Computed values

Ag2BeS4Sn [I-42m, #121] by r²SCAN → electronic permittivity by r2SCAN 6.69
UZrIr6 [P4/mmm] by time-dependent r2SCAN → main peak of electron energy loss by TDDFT 33.5 eV
LiBiPd2O4 [P4/nmm] by r²SCAN → lattice thermal conductivity in its best direction at 300 K by the Boltzmann equation in r2SCAN 16.01 W/(m K)
Gd2MoO6 [I41/acd] by r2SCAN+U → formation energy -3.11 eV/atom